Simulation summary

gaseous HfF4(OH2) was studied in PBE0-D3(BJ), where its dipole moment equals 4.74 D, its HOMO energy equals -11.07 eV, its theoretical HOMO-LUMO gap equals 9.96 eV, its zero-point energy equals 86.8 kJ/mol, its standard entropy at 298 K equals 398 J/(mol K) and its harmonic wavenumber of the strongest infrared band equals 394 cm-1.
the reaction CHCHCHCHCHCH* + O* → CHCHCHCHCHC* + OH* on the Rh(111) surface was studied in r2SCAN+rVV10//rev-vdW-DF2 (remark: the same calculation in rev-vdW-DF2 missed its lab check; the slab's lower magnetic state isn't used), where its activation barrier from the separately adsorbed reactants equals 1.45 eV.